Computed values

Ni2Pt2Mo (C2/m, monoclinic) by r2SCAN -> density of electronic states g(E) within roughly 0.2 eV on either side of the Fermi level 0.815 states/eV per atom
PdAu6 (P4/mmm, tetragonal) by LDA -> density of electronic states g(E) within roughly 0.2 eV on either side of the Fermi level 0.310 states/eV per atom
GaMoNbSc (P4mm, tetragonal) by r2SCAN -> density of electronic states g(E) within roughly 0.2 eV on either side of the Fermi level 0.650 states/eV per atom, average electron speed at the Fermi level 3.361 10⁵ m/s
V4WC5 (P-6m2, hexagonal), cell parameters taken from WMo4C5 by PBEsol -> density of electronic states g(E) within roughly 0.2 eV on either side of the Fermi level 0.745 states/eV per atom, spin polarization around the Fermi energy -16.16 %, maximum site-projected spin moment 0.544 Bohr magnetons
Ga4NP2Sb (R3m, rhombohedral) by r2SCAN -> density of electronic states g(E) within roughly 0.2 eV on either side of the Fermi level 0.117 states/eV per atom
CaGe (Cmcm, orthorhombic) by HSE06 -> density of electronic states g(E) within roughly 0.2 eV on either side of the Fermi level 0.297 states/eV per atom, average electron speed at the Fermi level 4.170 10⁵ m/s
ZnCoHf2Ge2 (P3m1, trigonal) by r2SCAN -> density of electronic states g(E) within roughly 0.2 eV on either side of the Fermi level 0.535 states/eV per atom, direction-averaged ωp 2.692 eV, in-plane Drude plasma frequency 2.926 eV, c-axis unscreened plasma energy 2.148 eV, direction-averaged ρλ 19.57 10⁻¹⁶ Ω m², ρλ figure of merit for basal-plane transport 16.85 10⁻¹⁶ Ω m²
AlCu6Ge (P-6m2, hexagonal) by LDA -> density of electronic states g(E) within roughly 0.2 eV on either side of the Fermi level 0.312 states/eV per atom